Simulation summary

Zn_Ir at the Σ3 (112)[11̄0] STGB in CsCl-type IrAl, lowest-energy site, one solute atom per 0.88 nm²
functional: DFT (r2SCAN)
nearest Ir neighbour distance from the Zn solute: 2.57 Å
nearest Al neighbour distance from the Zn solute: 2.61 Å
Zn solute charge from Bader analysis: -0.11 e
site volume of the Zn solute from Voronoi tessellation: 14.2 Å^3